Computed values

When U(PO4)F (Pnma) is calculated with r2SCAN+U shifted to the HSE06 gap, the long-wavelength limit of the optical refractive index n_∞ is 1.75, the high-frequency dielectric constant is 3.05, the real refractive index (589 nm) is 1.77, the static electronic birefringence is 0.041, the birefringence at a wavelength of 589 nm is 0.044 and the V_d is 38.
When NiPdAu (P4/nmm) is calculated with r2SCAN, the EFG tensor eigenvalue V_zz for Ni is 1.30 ×10²¹ V/m², the Ni quadrupolar asymmetry parameter η_Q is 0.00, the magnitude of the Ni quadrupole coupling constant is 5.11 MHz, the highest NQR transition frequency for Ni is 2.55 MHz, the EFG tensor eigenvalue V_zz for Pd is 0.26 ×10²¹ V/m² and the Pd quadrupolar asymmetry parameter η_Q is 0.00.
When Cs2RbPuF6 (Fm-3m) is calculated with r2SCAN+U, the magnitude of the Rb quadrupole coupling constant is 0.936 MHz, the highest NQR transition frequency for Rb is 0.468 MHz, the EFG tensor eigenvalue V_zz for F is -1.09 ×10²¹ V/m² and the F quadrupolar asymmetry parameter η_Q is 0.00.
When CsBa2UO5 (Immm) is calculated with r2SCAN+U, the theoretical density is 6.60 g/cm3.
We ran r2SCAN on Ta5CrMn4 (P4/mmm) and found that its rigidity modulus is 121 GPa, its E-modulus is 310 GPa, its negative ratio of transverse to axial strain is 0.29, its theoretical density is 13.7 g/cm3, its incompressibility K is 242 GPa and its A_U is 0.37.
When Sr4CaRu3O12 (Im-3m) is calculated with r2SCAN, the V/N is 13.0 Å3/atom.
When ZnAl2Te4 (Fd-3m) is calculated with r2SCAN+rVV10, the E(VB) − E(VB−1) is 0.23 eV.
We ran r2SCAN+rVV10 on Ca11ZnSb9 (Iba2) and found that its D(E_F) is 0.21 per eV per atom.